First-principles data

With r²SCAN, we obtain for a dilute Ge solute in HfNb2C2 [Immm] a C-site substitutional solution enthalpy of Ge of 2.38 eV, a heat of solution of germanium on the carbon sublattice at the solubility limit of 3.77 eV and a relaxation volume of Ge on the C site of 14.2 Å3.